Calculated properties

formula  space group  case  theory  heat of formation [eV per atom]
Na2Pb2O3  C2/m  -  r2SCAN+rVV10  -1.38
Ti2GeN  P63/mmc, hexagonal  -  r²SCAN  -1.30
Sc0.733Zr0.267Si  Cmcm, orthorhombic  statistically disordered mixed crystal  r²SCAN  -0.89
Ga0.75Fe0.25As  F-43m, cubic  statistically disordered mixed crystal  r²SCAN  -0.26
Ta0.75Hf0.25Al3  I4/mmm  random alloy  r²SCAN  -0.38
LiCrP2S6  C2/c, monoclinic  -  r2SCAN+rVV10  -0.73
Y4C2Te  R-3m, rhombohedral  -  r2SCAN+rVV10  -0.77
Zn5SeS4  I-4m2  -  r²SCAN  -0.95
Sr3Al2P4  C2/c  -  r²SCAN  -1.19
V0.5Mo0.5  Im-3m  random alloy  r²SCAN  -0.10
Ca2FeSbO6  P21/c, monoclinic  -  r2SCAN+U  -2.47
LaNi2Si2  I4/mmm  -  r²SCAN  -0.78